First-principles data

DFT (PBEsol) run on Al₃Nb (niobium trialuminide) (I4/mmm, No. 139), randomly located niobium vacancy defects (V_Nb), D022 structure, 3.1 per 100 lattice sites, or 12% of the Nb sites finished: rms displacement u_rms of atoms from their lattice sites = 0.06 Å, largest principal strain against the perfect crystal at equal volume (in any cell, uncertain by up to 2 points) = 0.3 %
DFT (PBEsol) run on TaN (tantalum nitride) (Fm-3m, No. 225), random substitution of nitrogen by hydrogen, 12.0 per 100 lattice sites, or 24% of the N sites (remark: the perfect host distorts too; part may come from the host's own distortion) finished: rms displacement u_rms of atoms from their lattice sites = 0.11 Å, largest principal strain against the perfect crystal at equal volume (in any cell, uncertain by up to 2 points) = 0.7 %